At the HSEsol level, Ba7SrAs16S32 (space group P1) shows a V/N of 26.2 Å³/atom.
According to r²SCAN+rVV10, Pb9As4S15 (space group R3m) has a computed band gap of 1.81 eV. Experiment gives it a band gap of 1.6 eV (gratonite).
At the HSE06+D3 level, AlAsO3 (space group Pnma) shows a computed smallest direct band-gap energy Eg,dir of 5.01 eV, a computed fundamental gap including spin–orbit effects of 4.88 eV, a mass per unit volume of 5.22 g/cm^3 and an E_hull (compound itself excluded from the hull) of 223 meV atom⁻¹.
At the r²SCAN level, DyTcFe (space group Imma) shows an E_form of -0.11 eV atom⁻¹.
At the r²SCAN level, the (21-31) surface of Zr3Ru3Ge2B (space group P-62m) shows a surface energy per unit area of 2.20 J/m².
At the r²SCAN level, CuBe2GaTe4 (space group I-4) shows a V/N of 24.9 Å³/atom.
According to r²SCAN, Ti2TaMo2(110) surface (space group I4/mmm) (slab: large) has a DFT-r2SCAN adsorption energy of atomic nitrogen of -3.33 eV, a DFT-r2SCAN adsorption energy of atomic oxygen of -2.99 eV and a difference in adsorption energies (N minus O) at the r²SCAN level of -0.343 eV.
According to r²SCANh, NaZnAs (space group P4/nmm) has a magnetic moment per atom of 0.00 μ_B/atom.